Calculations on cubic hafnia with PW91 (remark: doubtful: it includes the strain energy of another functional's geometry) yield a formation energy from the elements of -3.5 eV atom⁻¹. As measured, HfO2 (phase not stated) has a formation enthalpy of -1136 kJ/mol. With DFT-PBEsol, we obtain for Y2CuO4 (space group #139) a formation energy from the elements of -2.8 eV atom⁻¹. Calculations on Pb2Bi2Te5 (space group #164) with rev-vdW-DF2 yield a formation energy from the elements of -0.2 eV atom⁻¹. When it is measured, the formation enthalpy is -225 kJ/mol. With DFT (LDA), we obtain for rock salt hafnium monocarbide (space group #225) (remark: doubtful: it includes the strain energy of another functional's geometry) a formation energy from the elements of -1.1 eV atom⁻¹. When it is measured, the formation enthalpy is -230.3 kJ/mol, or -1.193 eV/atom (B1, 298 K). With DFT (LDA), we obtain for Sn2Si3Ge5 (space group #119) (remark: doubtful: it includes the strain energy of another functional's geometry) a formation energy from the elements of 0.1 eV atom⁻¹. With MACE-MPA-0 (machine-learned potential), we obtain for Li5TaS5 (space group C2/m) a formation energy from the elements of -1.2 eV atom⁻¹. Calculations on K2ZnZrS4 (space group #216) with DFT (LDA) yield a formation energy from the elements of -1.0 eV atom⁻¹. With DFT-r2SCAN, we obtain for K2BrI (space group #123) a formation energy from the elements of -1.9 eV atom⁻¹. Calculations on GaB7P8 (space group #25) with rev-vdW-DF2 yield a formation energy from the elements of 0.1 eV atom⁻¹. With r2SCAN+rVV10, we obtain for Pb3Zr2O7 (space group #139) a formation energy from the elements of -2.4 eV atom⁻¹. Calculations on ZrSi2CGe2 (space group P3m1) with PW91 (remark: doubtful: it includes the strain energy of another functional's geometry) yield a formation energy from the elements of 0.2 eV atom⁻¹. Calculations on a sheet of ZnCl2 with LAK yield a formation energy from the elements of -1.4 eV atom⁻¹. Calculations on Sn2GeC5 (space group Pmm2) with DFT-PBE (remark: doubtful: it includes the strain energy of another functional's geometry) yield a formation energy from the elements of 0.7 eV atom⁻¹. Calculations on TaWS3Se (space group #156) with PBE+D3(BJ) yield a formation energy from the elements of -1.0 eV atom⁻¹. With AM05, we obtain for ZrSiO4 (zirconium orthosilicate) (space group #65) (remark: doubtful: it includes the strain energy of another functional's geometry) a formation energy from the elements of -2.8 eV atom⁻¹. Measurements on ZrSiO4 (zircon, I41/amd) find a formation enthalpy of -2033.4 kJ/mol. With DFT (LDA), we obtain for Au5Pd (space group #155) a formation energy from the elements of 0.0 eV atom⁻¹. With SevenNet-0 (machine-learned potential), we obtain for AlIn3O6 (space group #146) a formation energy from the elements of -1.9 eV atom⁻¹. Calculations on Li3SbS4 (lithium thioantimonate) (space group #217) with DFT-r2SCAN yield a formation energy from the elements of -0.9 eV atom⁻¹. Calculations on GaB5N4P2 (space group #156) with PBE+D3(BJ) yield a formation energy from the elements of -0.1 eV atom⁻¹. With SevenNet-l3i5 (machine-learned potential), we obtain for AlGaO3 (space group R32) a formation energy from the elements of -2.4 eV atom⁻¹. Calculations on GeScGaS4 (space group #160) with rVV10 yield a formation energy from the elements of -1.0 eV atom⁻¹. Calculations on K4ZnP2 (space group #20) with DFT-PBEsol yield a formation energy from the elements of -0.4 eV atom⁻¹. With DFT-PBEsol, we obtain for In3AlP2Sb2 (space group #160) a formation energy from the elements of -0.1 eV atom⁻¹. With DFT (LDA), we obtain for In5SbAs4 (space group #160) a formation energy from the elements of -0.2 eV atom⁻¹.